Formula  System  Method  Remark  Result
loss of one Cl atom from adsorbed AlHCl2 to the Mo(110) surface, leaving AlHCl* and Cl*  -  harmonic transition-state theory on rev-vdW-DF2  this method missed its lab check on barriers; no saddle was found on the path  log10 of the rate constant of the forward reaction in s⁻¹ at 200 °C 13.0; log10 of the rate constant of the forward reaction in s⁻¹ at 300 °C 13.1; log10 of the rate constant of the forward reaction in s⁻¹ at 400 °C 13.1; common logarithm of the rate constant of the back reaction in s⁻¹ per site, at 300 °C and unit coverages 6.7; log10 γ at 300 °C, γ = reaction probability per gas-surface collision 0.0
elementary step Ru(cyclo[CCH2CH2CHCHCH2CH2CH])(ads) → Ru(ads) + cyclo[CCH2CH2CHCHCH2CH2CH](ads) on the Ru(0001) surface  -  harmonic transition-state theory on optB88-vdW//rev-vdW-DF2  the same calculation in rev-vdW-DF2 missed its lab check on barriers; only an estimate, as no saddle converged  log10 of the rate constant of the forward reaction in s⁻¹ at 200 °C 2.7; log10 of the rate constant of the forward reaction in s⁻¹ at 300 °C 4.5; log10 of the rate constant of the forward reaction in s⁻¹ at 400 °C 5.8; common logarithm of the rate constant of the back reaction in s⁻¹ per site, at 300 °C and unit coverages 5.0
loss of one H atom from adsorbed CH2CHCHC to the Ir(111) surface, leaving CHCHCHC* and H*  -  harmonic transition-state theory on optB88-vdW//rev-vdW-DF2  the same calculation in rev-vdW-DF2 missed its lab check on barriers  log10 of the rate constant of the forward reaction in s⁻¹ at 200 °C 7.6; log10 of the rate constant of the forward reaction in s⁻¹ at 300 °C 8.5; log10 of the rate constant of the forward reaction in s⁻¹ at 400 °C 9.2; common logarithm of the rate constant of the back reaction in s⁻¹ per site, at 300 °C and unit coverages 7.9
CH2N(a) → HCN(a) + H(a) step on the C49-TiSi2(021) slab terminated by Si (bulk cell with a < c < b)  -  harmonic transition-state theory on r2SCAN+rVV10//rev-vdW-DF2  the same calculation in rev-vdW-DF2 missed its lab check on barriers  log10 of the rate constant of the forward reaction in s⁻¹ at 200 °C 4.7; log10 of the rate constant of the forward reaction in s⁻¹ at 300 °C 6.2; log10 of the rate constant of the forward reaction in s⁻¹ at 400 °C 7.2; common logarithm of the rate constant of the back reaction in s⁻¹ per site, at 300 °C and unit coverages 6.8
the reaction AlH(Me-amd)* → AlH* + Me-amd* on Rh(111)  Me-amd: N,N'-dimethylacetamidinate  harmonic transition-state theory on rev-vdW-DF2  this method missed its lab check on barriers; DFT didn't follow the whole path  log10 of the rate constant of the forward reaction in s⁻¹ at 200 °C 2.6; log10 of the rate constant of the forward reaction in s⁻¹ at 300 °C 4.0; log10 of the rate constant of the forward reaction in s⁻¹ at 400 °C 5.0; common logarithm of the rate constant of the back reaction in s⁻¹ per site, at 300 °C and unit coverages 11.4
reaction ZrCl4* → ZrCl3* + Cl* on Si-terminated ZrSi2(021) (axes c < a < b)  -  harmonic transition-state theory on r2SCAN+rVV10//rev-vdW-DF2  the same calculation in rev-vdW-DF2 missed its lab check on barriers; the barrier may be too low, as DFT didn't follow the whole path  log10 of the rate constant of the forward reaction in s⁻¹ at 200 °C 12.8; log10 of the rate constant of the forward reaction in s⁻¹ at 300 °C 12.9; log10 of the rate constant of the forward reaction in s⁻¹ at 400 °C 13.0; common logarithm of the rate constant of the back reaction in s⁻¹ per site, at 300 °C and unit coverages 5.5; log10 γ at 300 °C, γ = reaction probability per gas-surface collision 0.0
conversion of Al(CH3CH(CH2)CH3)3 and Ta(CH3)3Cl2 into Al(CH3CH(CH2)CH3)3Cl and Ta(CH3)3Cl (all adsorbed) on the aluminum-terminated (110) face of Al3Ta  -  harmonic transition-state theory on optB88-vdW//rev-vdW-DF2  the same calculation in rev-vdW-DF2 missed its lab check on barriers; an adsorbed state has a lower form, perhaps behind a barrier; a lower minimum lies just before the saddle  200 °C forward rate constant per site at unit coverages, log10(k/s⁻¹) 13.0; 300 °C forward rate constant per site at unit coverages, log10(k/s⁻¹) 13.1; 400 °C forward rate constant per site at unit coverages, log10(k/s⁻¹) 13.1
CH3N(CH3)CH2CNCH3* dissociation to CH3NCCH2* + N(CH3)2* on CoSi2(111)-Si  -  harmonic transition-state theory on rev-vdW-DF2  this method missed its lab check on barriers  log10 of the rate constant of the forward reaction in s⁻¹ at 200 °C 6.3; log10 of the rate constant of the forward reaction in s⁻¹ at 300 °C 7.7; log10 of the rate constant of the forward reaction in s⁻¹ at 400 °C 8.6; common logarithm of the rate constant of the back reaction in s⁻¹ per site, at 300 °C and unit coverages 3.3
surface reaction SiHCl3_ads → SiCl3_ads + H_ads on NiSi(111), Ni/Si termination  -  harmonic transition-state theory on RPBE//rev-vdW-DF2  the reactant is unbound in this method, so this means little  log10 of the rate constant of the forward reaction in s⁻¹ at 200 °C 6.6; log10 of the rate constant of the forward reaction in s⁻¹ at 300 °C 7.5; log10 of the rate constant of the forward reaction in s⁻¹ at 400 °C 8.1
*SiCl2OCH(CH2N(CH3)2)(CH3) dissociation to *dmap + *SiCl2 on the Ni termination of δ-Ni2Si(100) (unit cell with b < a < c)  dmap: 1-dimethylamino-2-propoxide  harmonic transition-state theory on RPBE//rev-vdW-DF2  the barrier may be too low, as DFT didn't follow the whole path  log10 of the rate constant of the forward reaction in s⁻¹ at 200 °C -0.5; log10 of the rate constant of the forward reaction in s⁻¹ at 300 °C 1.8; log10 of the rate constant of the forward reaction in s⁻¹ at 400 °C 3.5; common logarithm of the rate constant of the back reaction in s⁻¹ per site, at 300 °C and unit coverages 5.8
loss of one H atom from adsorbed CH3CH(CH3)NC(CH3)NC(CH2)CH3 to the Cu(111) surface, leaving CH3CH(CH3)NC(CH3)NC(CH2)CH2* and H*  -  harmonic transition-state theory on rev-vdW-DF2  this method missed its lab check on barriers  log10 of the rate constant of the forward reaction in s⁻¹ at 200 °C 3.3; log10 of the rate constant of the forward reaction in s⁻¹ at 300 °C 5.0; log10 of the rate constant of the forward reaction in s⁻¹ at 400 °C 6.2; common logarithm of the rate constant of the back reaction in s⁻¹ per site, at 300 °C and unit coverages 7.3
Ni(PF3)(a) → Ni(a) + PF3(a) on the NiAl(110) surface terminated by both Al and Ni  -  harmonic transition-state theory on r2SCAN+rVV10//rev-vdW-DF2  the same calculation in rev-vdW-DF2 missed its lab check on barriers; an earlier saddle may be higher; the saddle is mainly another motion than the bond's breaking  log10 of the rate constant of the forward reaction in s⁻¹ at 200 °C 4.8; log10 of the rate constant of the forward reaction in s⁻¹ at 300 °C 6.1; log10 of the rate constant of the forward reaction in s⁻¹ at 400 °C 7.0; common logarithm of the rate constant of the back reaction in s⁻¹ per site, at 300 °C and unit coverages 9.1
reaction MoH(Cp)* → Mo(Cp)* + H* on Si-terminated hexagonal MoSi2(10-11)  -  harmonic transition-state theory on rev-vdW-DF2  this method missed its lab check on barriers  log10 of the rate constant of the forward reaction in s⁻¹ at 200 °C 6.4; log10 of the rate constant of the forward reaction in s⁻¹ at 300 °C 7.6; log10 of the rate constant of the forward reaction in s⁻¹ at 400 °C 8.5; common logarithm of the rate constant of the back reaction in s⁻¹ per site, at 300 °C and unit coverages 7.3
reaction AlH3(N(CH3)3)* → AlH2(N(CH3)3)* + H* on Al-terminated RuAl(100) precovered with 14.9 Al per nm²  1.07 nm² surface supercell  harmonic transition-state theory on optB88-vdW//rev-vdW-DF2  the same calculation in rev-vdW-DF2 missed its lab check on clean surfaces' barriers; a bond is so stretched that an adsorbate may be little more than its pieces; an adsorbed state may be short-lived; the layer is metastable; may be too fast, as any rise to the separated fragments isn't counted  log10 of the rate constant of the forward reaction in s⁻¹ at 200 °C 10.0; log10 of the rate constant of the forward reaction in s⁻¹ at 300 °C 10.3; log10 of the rate constant of the forward reaction in s⁻¹ at 400 °C 10.5
decomposition of adsorbed Si(CH3)3 to adsorbed Si(CH3)2 and adsorbed CH3 on the Ni(111) surface  -  harmonic transition-state theory on rev-vdW-DF2  this method missed its lab check on barriers  log10 of the rate constant of the forward reaction in s⁻¹ at 200 °C 8.8; log10 of the rate constant of the forward reaction in s⁻¹ at 300 °C 9.4; log10 of the rate constant of the forward reaction in s⁻¹ at 400 °C 9.7; common logarithm of the rate constant of the back reaction in s⁻¹ per site, at 300 °C and unit coverages 7.2
the reaction Al(CH3)2Cl* → Al(CH3)2* + Cl* on Al-terminated γ-TiAl(110)  -  harmonic transition-state theory on rev-vdW-DF2  this method missed its lab check on barriers  log10 of the rate constant of the forward reaction in s⁻¹ at 200 °C 10.2; log10 of the rate constant of the forward reaction in s⁻¹ at 300 °C 10.9; log10 of the rate constant of the forward reaction in s⁻¹ at 400 °C 11.2; log10 γ at 300 °C, γ = reaction probability per gas-surface collision 0.0